formula & symmetry & case & method & N(E) within ~0.4 eV of EF [states/eV per atom] \\
\hline
Fe4Al3B2 & P4/mmm & Si_Al (next to 2 Al, 4 B and 8 Fe), 1 in 12 & r²SCAN+rVV10 & 0.340 \\